First-principles data

Q: What does r2SCAN+rVV10 give for Sn3Sb2Te in Fddd?
A: The band centre from the Fermi level (filled shells, Sb 5p) is -2.97 eV, the electrons per atom (filled shells, Te 5s) is 1.8, the band centre from the Fermi level (filled shells, Te 5s) is -11.54 eV, the electrons per atom (filled shells, Te 5p) is 4.2 and the band centre from the Fermi level (filled shells, Te 5p) is -3.14 eV.

Task: estimate the HSE06 result for BaPb2Se3 (barium lead selenide) in Immm.
Answer: calculated band gap 1.95 eV

Task: estimate the HSE06 result for BaSr2O (barium strontium oxide) in Fd-3m.
Answer: sizes of the largest moments within atomic spheres (Ba) 0.23 μB

Q: What does r²SCAN give for Ba2AuSi2 in C2/m?
A: The unscreened plasma energy of free electrons is 1.77 eV, the least unscreened plasma energy over polarisations is 1.08 eV, the lowest plasmon is 10.78 eV, the sunlight absorbed by an opaque piece is 57 %, the daylight through a 10 nm film is 36 % and the width of hyperbolic range is 0.00 eV.

Q: What does r²SCAN give for Ag2Zn3Al7 intermetallic in P2/m?
A: The absorption of a small sphere in water (400 to 700 nm) is 5.0 μm²/μm³ and the absorption of a small sphere in water (700 to 1350 nm) is 1.6 μm²/μm³.

Q: What does r²SCAN give for Ba3Pt8In intermetallic in R3m?
A: The plasma frequency is 3.17 eV, the rms Fermi velocity is 5.26 ×10⁵ m/s, the resistivity times mean free path is 27.3 ×10⁻¹⁶ Ω m², the lowest plasma frequency is 3.14 eV, the highest plasma frequency is 3.19 eV and the resistivity times mean free path along best axis is 26.4 ×10⁻¹⁶ Ω m².

Q: What does r²SCAN give for ZrCuGa in P63/mmc (remark: metallic, and in good metals electrons carry most of the heat)?
A: The bulk over shear modulus is 1.79, the longitudinal sound speed is 5.51 km/s, the transverse sound speed is 3.12 km/s, the mean sound speed is 3.47 km/s, the Debye temperature is 406 K and the minimum lattice thermal conductivity is 1.0 W/(m K).

Q: What does r2SCAN+rVV10 give for Ba2In2Se5 (barium indium selenide) in Pbca?
A: The hole mass (along c) is 0.50 m_e, the hole mass (along a) is 1.7 m_e and the hole mass (along b) is 2.3 m_e.